Simulation summary

## monoclinic Ag2 Cd1 Ge1 Se3 Te1 (Cm, no. 8)
r2SCAN+SOC results
remark: doubtful: it includes the strain energy of another functional's geometry
energy of mixing ΔE_mix (reference states: Ag2CdGeTe4 and Ag2CdGeSe4, both in space group I-42m): 6.415 meV atom⁻¹